## clean C54-TiSi2(001) surface, reaction Ru(EtCp)(NC4H4) → C11H12NRu* + H* (by C-H scission; Ru(EtCp)(NC4H4) = (ethylcyclopentadienyl)(pyrrolyl)ruthenium), A = 1.57 nm², P = 10 Pa
transition-state theory on optB88-vdW//r2SCAN+rVV10 results
remark: r2SCAN+rVV10 missed its lab check on sticking probabilities; its electronic state is in doubt; the slab has a lower form
log10 of the reaction probability per collision (250 °C): 0.0

## the gas-phase abstraction Ru(cymene)(tmm) + OH → Ru(cyclo[C(CH(CH2)(CH3))CHCHC(CH3)CHCH])(tmm) + H2O, cymene: p-cymene, tmm: trimethylenemethane
transition-state theory with Eckart tunneling on ωB97M-V//ωB97X-D3(BJ) results
remark: not checked against measurements
log10 of the reaction probability per collision (100 °C, high-pressure limit): -4.4
log10 of the reaction probability per collision (200 °C, high-pressure limit): -4.4
log10 of the reaction probability per collision (300 °C, high-pressure limit): -4.4
log10 of the reaction probability per collision (400 °C, high-pressure limit): -4.4

## the gas-phase ligand exchange Ni(CH2CHCH2)Cp + AlH3 → NiHCp + AlH2(CH2CHCH2)
transition-state theory with Eckart tunneling on ωB97M-V//ωB97X-D3(BJ) results
remark: not checked against measurements; in ωB97M-V at 300 °C it's limited by the products' separation, so only an upper bound; part of the path wasn't followed, so the barrier may be higher; needs a change of spin, so may be far slower; overstated, as the saddle lies below the reactants
log10 of the reaction probability per collision (100 °C, triplet path, high-pressure limit): -6.7
log10 of the reaction probability per collision (200 °C, triplet path, high-pressure limit): -4.6
log10 of the reaction probability per collision (300 °C, triplet path, high-pressure limit): -3.3
log10 of the reaction probability per collision (400 °C, triplet path, high-pressure limit): -2.3

## NH2/NH-terminated amorphous Si3N4 (4.3 NH2/nm², 4.3 NH/nm²), reaction N-H* + Hf(OtBu)4 → N-Hf(OtBu)3* + tBuOH (Hf(OtBu)4 = tetrakis(tert-butoxo)hafnium) at a full inhibitor layer of acetic acid (bound by AcOH + NH2* → C2H3O2* + NH3; 4.3 per nm²), A = 1.16 nm², P = 10 Pa
transition-state theory on rev-vdW-DF2//r2SCAN+rVV10 results
remark: not checked against measurements; from a constrained structure, not a true saddle; its edge-sharing tetrahedra may be unusually reactive; one patch of a glass that a learned potential made; the slab has a lower form; with estimated vibrations
log10 of the reaction probability per collision (250 °C): -30.0